First-principles data

We ran PBE on Th7In9 (No. 38) and found that its lowest plasma frequency of any direction is 2.11 eV, its highest plasma frequency of any direction is 2.36 eV, its root-mean-square Fermi velocity is 2.63 10⁵ m/s, its resistivity times mean free path is 29.7 10⁻¹⁶ Ω m², its resistivity times mean free path, along the best axis is 26.2 10⁻¹⁶ Ω m² and its resistivity times mean free path, along the worst axis is 33.5 10⁻¹⁶ Ω m².
When Zr8Nb2Sb7 (No. 162) is calculated with PBEsol, the lowest plasma frequency of any direction is 2.17 eV, the highest plasma frequency of any direction is 2.25 eV, the root-mean-square Fermi velocity is 2.39 10⁵ m/s, the resistivity times mean free path is 28.1 10⁻¹⁶ Ω m², the resistivity times mean free path, along the best axis is 28.0 10⁻¹⁶ Ω m² and the resistivity times mean free path, along the worst axis is 28.2 10⁻¹⁶ Ω m².
When Y5Ru2 (No. 15) is calculated with PBE, the lowest plasma frequency of any direction is 1.54 eV, the highest plasma frequency of any direction is 1.91 eV, the root-mean-square Fermi velocity is 1.94 10⁵ m/s, the resistivity times mean free path is 33.2 10⁻¹⁶ Ω m², the resistivity times mean free path, along the best axis is 29.2 10⁻¹⁶ Ω m² and the resistivity times mean free path, along the worst axis is 42.4 10⁻¹⁶ Ω m².
When TiB (No. 63) is calculated with r2SCAN, the lowest plasma frequency of any direction is 3.40 eV, the highest plasma frequency of any direction is 6.37 eV, the root-mean-square Fermi velocity is 4.42 10⁵ m/s, the resistivity times mean free path is 10.0 10⁻¹⁶ Ω m², the resistivity times mean free path, along the best axis is 5.5 10⁻¹⁶ Ω m² and the resistivity times mean free path, along the worst axis is 19.2 10⁻¹⁶ Ω m².